compound  symmetry  system  theory  result  measured
In3AlP4  Cm  (010) surface, 6.2 Å film  revPBE  ionization potential (IP) 5.22 eV  -
periclase (magnesium oxide)  -  (001) slab, film 8.3 angstroms in thickness  SevenNet-0+D3(BJ) (machine-learned potential)  γ_surf 1.31 J/m²  surface energy 1.2 J/m² (rock-salt, (001) face)